Simulation summary

compound	case	theory	remark	reactive adsorption energy from the gas (negative if exothermic) [eV]
atomic N on AlN(0001) with OH on 75% and H2O on 25% of the top Al atoms	coverage 1.00 per nm², reacted: NH (with H from the surface, on O)	RPBE-D3//r2SCAN+rVV10	not checked against measurements; the slab has an unscreened polarization field; the surface is metastable, as it has a lower form; other products may be lower	-1.96
GaMe3 adsorbed on bare Ge(111), with adatoms and rest atoms (2×2)	coverage 0.60 per nm², reacted: split into GaC2H6 (on Ge) and CH3 (on Ge), 1 Ga-C bond opened	HSE06-D3//r2SCAN+rVV10	the same calculation in r2SCAN+rVV10 missed its lab check; other products may be lower	-2.02
NH2 adsorbed on an α-cristobalite SiO2(101) slab carrying 4.9 OCH3 per nm²	coverage 0.61 per nm², reacted: split into CH4N (with CH3 from the surface, unbound) and H (on O), 1 N-H bond opened	r2SCAN+rVV10	not checked against measurements; other products may be lower	-1.10
PH3 adsorbed on bare 4H-SiC(11-20)	coverage 0.93 per nm², reacted: split into PH2 (on C) and H (on Si), 1 P-H bond opened	r2SCAN+rVV10	this method missed its lab check; other products may be lower	-2.64
SiMe3Cl adsorbed on GaN(10-10), with one OH on each top Ga and one H on each top N	coverage 1.01 per nm², reacted: split into SiC3H10O (with OH from the surface, unbound) and Cl (on Ga), 1 Si-Cl bond opened	ωB97M-V//r2SCAN+rVV10	not checked against measurements; other products may be lower	-1.33
NO(ads) on clean Al(111)	coverage 0.91 per nm², reacted: split into N (on Al) and O (on Al), 1 N-O bond opened	vdW-DF2	the same calculation in r2SCAN+rVV10 missed its lab check; other products may be lower	-7.36
SiH2(NHtBu)2 adsorbed on bare Ti(0001)	coverage 0.64 per nm², reacted: split into SiC8H21N2 (on Ti) and H (on Ti), 1 Si-H bond opened	r2SCAN+rVV10	this method missed its lab check; the slab's magnetism is unchecked; the slab's magnetism is probably much exaggerated; other products may be lower	-3.72